At the PBE+D3(BJ) level, In₃Ga₃S₂Se₄ (space group Cm, no. 8) (-2.25% biaxial strain in the (001) plane) shows a volume of 24.9 Å³ per atom.
At the PET-MAD-S 1.6+D3(BJ) (machine-learned potential) level, InGaAlAs₃ (space group P3m1, no. 156) shows an elastic constant C44 of 29.52 GPa, a Poisson's ratio (Hill average) of 0.276, a Vickers hardness (empirical estimate) of 5.061 GPa, a longitudinal speed of sound in a polycrystal of 4.669 km/s, a transverse speed of sound in a polycrystal of 2.598 km/s and an elastic Debye temperature of 297.3 K.
At the PET-OMAD-S (machine-learned potential) level, Pb3SnSeTe3 (space group P4/mmm) (-0.5% uniaxial strain along [110]) shows an energy relative to the unstrained cell of 0.282 meV/atom and a uniaxial stress, positive in tension of -0.579 GPa.
According to r²SCAN, Ir₄CdAlB₄ (space group C2/m, no. 12) has a calculated band gap of 0.00 eV.
At the SevenNet-0 (machine-learned potential) level, Eu₃GaO (space group Pm-3m, no. 221) shows a volume of 24.5 Å³ per atom.
According to GGA-PBE, HfZr₂N₃ (space group I4/mmm, no. 139) has a resistivity times mean free path, ρλ (along c) of 12.74 10⁻¹⁶ Ω m².
At the GGA-PBE level, Li₂BiNbO₆ (space group R-3, no. 148) shows a calculated band gap of 1.27 eV.
According to GGA-PBEsol, BaSrHf₂O₆ (space group P4/mmm, no. 123) (-1% uniaxial strain along [001]) has a mean electron effective mass of 0.47 electron masses.